Simulation summary

Q: What does DFT-PBEsol give for interstitial calcium diffusion in zinc-blende indium phosphide (path: the lowest for long-range travel, charge +2) (remark: a rival form or path lies close; the same calculation in r2SCAN missed its lab check)?
A: The lowest principal value of the migration dipole tensor, P_saddle − ⟨P_ground⟩ with the ground state averaged over its orientations (positive when it dilates the lattice) is -5.6 eV, the second-largest eigenvalue of the migration dipole tensor P_sad − ⟨P_gs⟩, ground state averaged over its orientations, positive sign for dilation is 4.6 eV and the highest principal value of the activation elastic dipole tensor (saddle point minus orientation-averaged ground state, positive for expansion) is 4.6 eV.

Task: estimate the DFT-HSE06 result for interstitial vanadium diffusion in hafnium silicate (HfSiO4) in I4_1/amd (path: the lowest for long-range travel along one line, charge +2) (remark: the supercell may bias an open shell's anisotropy; not checked against measurements).
Answer: lowest principal value of the migration dipole tensor, P_saddle − ⟨P_ground⟩ with the ground state averaged over its orientations (positive when it dilates the lattice) -3.9 eV, second-largest eigenvalue of the migration dipole tensor P_sad − ⟨P_gs⟩, ground state averaged over its orientations, positive sign for dilation 3.1 eV and highest principal value of the activation elastic dipole tensor (saddle point minus orientation-averaged ground state, positive for expansion) 9.0 eV